Simulation summary

| Formula | Symmetry | Functional | Remark | Pt2GeSi–Pd2GeSi mixing energy (Pmn21 endmembers as reference) [meV atom⁻¹] |
|---|---|---|---|---|
| monoclinic Pd3PtGe2Si2 | Pm | vdW-DF-cx | doubtful: it includes the strain energy of another functional's geometry | -2.373 |